Simulation summary

Q: What does PBE give for a two-dimensional (2D) nanosheet of GeBiSbTe4 (+2% uniaxial strain in its plane, at right angles to a shortest lattice vector, other dimensions held) (remark: doubtful)?
A: The ionization potential is 5.27 eV.

Task: estimate the LDA result for tetragonal magnesium fluoride (started as Pnnm).
Answer: calculated smallest direct gap 7.097 eV
Measurements on MgF2 (P42/mnm) find a band gap of 12.0 eV.